DFT results

1. Ti-Co-Ir-Pt compound Ti2Co4IrPt (space group P4/mmm), 1/1 superlattice: DFT-PBEsol formation energy -0.48 eV per atom
2. Ba-Sr-Pd compound Ba2Sr3Pd (space group Immm): DFT-r2SCAN formation energy -0.23 eV per atom
3. SrNiRuSiGe (space group Imm2), 1 + 1 superlattice: DFT-PBEsol formation energy -0.58 eV per atom
4. InBAl4P2Sb4 (space group Pmm2), 1/1 superlattice: DFT-HSE06 (remark: doubtful: it includes the strain energy of another functional's geometry) formation energy -0.13 eV per atom
5. La-Ag-Al-Pb compound LaAg2AlPb (space group I4mm), 3/3 superlattice: DFT-r2SCAN formation energy -0.36 eV per atom
6. Nb-Cu-Ag compound Nb10CuAg (space group Cmmm), 2/2 superlattice: DFT-r2SCAN formation energy 0.10 eV per atom
7. La-Pd-Cu-Ag compound La4Pd4CuAg (space group Pmma), 2/2 superlattice: SOGGA (remark: doubtful: it includes the strain energy of another functional's geometry) formation energy -0.52 eV per atom
8. Rb2TiCl5 (space group P4/mmm): DFT-PBEsol formation energy -1.89 eV per atom
9. Na2SiO3 (space group Cmc2_1): PBEsol+D3 (remark: doubtful: it includes the strain energy of another functional's geometry) formation energy -2.40 eV per atom [observed: formation enthalpy = -1554.9 kJ/mol (298 K)]
10. NaLiPbGeCl6 (space group R3): DFT-PBEsol formation energy -1.34 eV per atom
11. Rh-Pt-Al compound Rh2PtAl4 (space group R-3m): DFT-PBEsol formation energy -0.93 eV per atom
12. Ba2BiSbO6 (space group C2/m), 1 + 1 superlattice: SCAN (remark: doubtful: it includes the strain energy of another functional's geometry) formation energy -2.28 eV per atom